Computed values

- Ni(VO)2(PO4)2·4H2O (space group I4/m, tetragonal), neutral Vac_Ni, μ_Ni at the Ni-rich limit: r²SCAN+U Δμ_tot -4 μB
- CdAg2SiTeSe3 (space group Cm, monoclinic), F_Te, defect formation energy minimized over growth conditions: r²SCAN+rVV10 with HSE06 band edges formation energy (charge +1, Fermi level at VBM) 0.57 eV, formation energy (charge 0, Fermi level at VBM) 1.76 eV, formation energy (charge -1, Fermi level at VBM) 3.38 eV
- 15R-carborundum, N_C, at (0, 0, 0.58) on Wyckoff site 3a, growth optimized to form this defect: r²SCAN with HSE06 band edges formation energy (charge +1, Fermi level at VBM) -1.31 eV, formation energy (charge 0, Fermi level at VBM) 1.50 eV
- monoclinic sodium metathioantimonite, Yb_Na, defect formation energy minimized over growth conditions: r²SCAN with HSE06 band edges (remark: further charges may be stable) formation energy (charge +2, Fermi level at VBM) -0.61 eV, formation energy (charge +1, Fermi level at VBM) -0.20 eV, formation energy (charge -1, Fermi level at VBM) 2.21 eV
- La2PtCu (space group Pmc21), (010) surface, ending in LaCu over LaPt: r2SCAN meta-GGA displacement of surface lanthanum atoms away from the middle of the slab 0.00 Å, displacement of surface copper atoms away from the middle of the slab -0.36 Å
- Na2KP3O9 (space group P-1, triclinic), V_O, on the 2i (0.26, 0.58, 0.87) site: r²SCAN with HSE06 band edges (remark: further charges may be stable; From another starting structure this defect rearranged the whole cell, so a lower form exists, its energies are upper limits, and its levels may be wrong) ZPL energy for electron capture by the +1 charge state 5.18 eV, Franck-Condon shift d_FC for capture of an electron by a center of charge +1 2.01 eV, PL peak position for radiative electron capture by the +1 charge state 3.18 eV, PL FWHM (300 K, electron capture, initial charge +1) 0.98 eV
- CuNa2F4(10-2) (space group P2_1/c, monoclinic), Na-terminated, with F beneath: r2SCAN meta-GGA magnetic moment within the atomic spheres of the uppermost Cu atoms 0.75 μB
- BeZnTe2(010) (space group Pmn2_1, orthorhombic), Te-terminated, with Zn beneath, from the bulk band edges: r²SCAN+rVV10 electron affinity 3.03 eV